Q: What does r²SCAN give for neutral V_Y (6-fold site) in SSe2Y2 in Cmcm (30-atom cell, from the pure elements) (remark: doubtful: the cell, or its vacuum, may be too small for this result)?
A: The formation energy is 7.6 eV.

Q: What does SevenNet-l3i5 (machine-learned potential) give for a neutral Sn-on-As antisite in Ta4SnC2As in P-6m2 (32-atom cell, from the pure elements)?
A: The formation energy is 1.6 eV.

Task: estimate the HSE06 result for neutral V_Au (site 1 of 4) in Al8Au4CaSi in P4mm (28-atom cell, from the pure elements) (remark: doubtful: it includes the strain energy of another functional's geometry).
Answer: formation energy 2.8 eV

Q: What does LDA give for neutral V_Te (site 4 of 4) in GaIn5Se2Te4 in P3m1 (36-atom cell, from the pure elements) (remark: doubtful: it includes the strain energy of another functional's geometry)?
A: The formation energy is 1.7 eV.

Task: estimate the r2SCAN-L result for neutral V_Y in GaIr3Y2 in R-3m (24-atom cell, from the pure elements) (remark: doubtful: it includes the strain energy of another functional's geometry).
Answer: formation energy 2.5 eV

Q: What does rVV10 give for neutral V_Al in AlAsSe3 in C2/m (30-atom cell, from the pure elements)?
A: The formation energy is 2.9 eV.

Q: What does PBEsol give for neutral Zn_Mg in CdMgO3Zn in P-4m2 (48-atom cell, from the pure elements)?
A: The formation energy is 2.4 eV.

Q: What does r²SCAN give for a neutral N vacancy in Hf2TiInN in P4/mmm (30-atom cell, from the pure elements) (remark: doubtful: it includes the strain energy of another functional's geometry)?
A: The formation energy is 3.8 eV.

Task: estimate the PBEsol result for neutral Pt_i in Al3La2Pt4Si in P-4m2 (30-atom cell, from the pure elements).
Answer: formation energy 0.7 eV

Task: estimate the vdW-DF-cx result for neutral H_i in Cd2HgS3 in P63mc (36-atom cell, from the pure elements) (remark: doubtful: it includes the strain energy of another functional's geometry).
Answer: formation energy 1.3 eV

Task: estimate the PBEsol result for a neutral Ti-on-Zr antisite in ZrTi4Fe5 in P4/mmm (40-atom cell, from the pure elements).
Answer: formation energy -0.6 eV

Q: What does HSE06 give for neutral V_Au (site 2 of 2) in Au6PdSn in P-6m2 (24-atom cell, from the pure elements) (remark: doubtful: it includes the strain energy of another functional's geometry)?
A: The formation energy is 0.5 eV.

Task: estimate the TM result for neutral V_Pd (site 2 of 4) in Ca2Pd9Zr in P4/mmm (24-atom cell, from the pure elements) (remark: doubtful: it includes the strain energy of another functional's geometry).
Answer: formation energy 1.2 eV

Q: What does PBEsol give for neutral Pd_Pt (12-fold site) in AlPdPt2 in Fmmm (32-atom cell, from the pure elements)?
A: The formation energy is 0.1 eV.

Task: estimate the r2SCAN+rVV10 result for a neutral V vacancy in NiSe2V2O10 in P-1 (30-atom cell, from the pure elements).
Answer: formation energy 13.7 eV

Q: What does r²SCAN give for neutral V_Al in AgAlZr2 in P4/mmm (32-atom cell, from the pure elements)?
A: The formation energy is 3.0 eV.

Task: estimate the PET-OMat-S (machine-learned potential) result for neutral B_i in P2Rh5Sc2 in P4/mmm (36-atom cell, from the pure elements).
Answer: formation energy 1.0 eV

Task: estimate the PET-OMat-S (machine-learned potential) result for neutral V_Ti (site 1 of 3) in Cu4InTi3 in P4/mmm (32-atom cell, from the pure elements).
Answer: formation energy 1.6 eV

Q: What does PBEsol give for neutral V_Sc in FMoO4Sc in C2/m (28-atom cell, from the pure elements) (remark: doubtful: the cell isn't fully relaxed)?
A: The formation energy is 16.3 eV.

Q: What does optB88-vdW give for a neutral Zr vacancy in Zr2Ta2MoC5 in C2/m (30-atom cell, from the pure elements) (remark: doubtful: it includes the strain energy of another functional's geometry)?
A: The formation energy is 5.4 eV.

Q: What does r²SCAN give for neutral Cu_W (site 2 of 3) in Al10CuIrW4 in P4/mmm (32-atom cell, from the pure elements)?
A: The formation energy is -0.2 eV.

Q: What does r²SCAN give for neutral V_Ni (14-fold site) in Al4CoIrNi2 in I4mm (32-atom cell, from the pure elements)?
A: The formation energy is 0.6 eV.

Task: estimate the r2SCAN+D3(BJ) result for neutral V_Se (site 2 of 2) in Ga6SSe2Te3 in Cm (36-atom cell, from the pure elements).
Answer: formation energy 3.4 eV

Task: estimate the r²SCAN result for neutral P_As (site 2 of 4) in Al2AsP in R3m (48-atom cell, from the pure elements).
Answer: formation energy -0.3 eV

Q: What does r²SCAN give for neutral Ni_Cr in Ag2Cr2NiSe6 in C2/m (33-atom cell, from the pure elements)?
A: The formation energy is 1.3 eV.

Q: What does PET-MAD-S 1.6+D3(BJ) (machine-learned potential) give for neutral V_Te (next to 4 Hg) in CdHg3S2Te2 in Amm2 (32-atom cell, from the pure elements)?
A: The formation energy is 1.6 eV.

Task: estimate the r2SCAN+D3(BJ) result for neutral V_Al in AlF6Ir in R-3 (32-atom cell, from the pure elements).
Answer: formation energy 10.7 eV

Q: What does TM give for neutral Se_i in Ga2RaSe6Si in P1 (30-atom cell, from the pure elements) (remark: doubtful: it includes the strain energy of another functional's geometry)?
A: The formation energy is 1.3 eV.

Q: What does PBEsol give for neutral V_Hf (next to 6 Hf, 2 Ir and 6 Zn) in Hf4IrZn3 in Pmmm (32-atom cell, from the pure elements)?
A: The formation energy is 1.5 eV.

Task: estimate the AM05 result for neutral Al_Ni (site 1 of 2) in Al3CuNi2 in P21/m (24-atom cell, from the pure elements) (remark: doubtful: it includes the strain energy of another functional's geometry).
Answer: formation energy 2.2 eV

Task: estimate the r²SCAN result for neutral B_i in GdO4Pd2 in I41/a (28-atom cell, from the pure elements).
Answer: formation energy -2.1 eV

Task: estimate the PET-OMat-S (machine-learned potential) result for a neutral N interstitial in Ti3VTe8 in R-3m (24-atom cell, from the pure elements) (remark: doubtful: it includes the strain energy of another functional's geometry).
Answer: formation energy 0.4 eV